Simulation summary

compound & space group & method & result \\
\hline
SrCaNd₂Co₄ & Pm, #6 & r²SCAN & shear modulus 16 GPa; Young's modulus 41 GPa \\
NaZnBi & F-43m & vdW-DF-cx & magnetic moment 0.00 μB per atom \\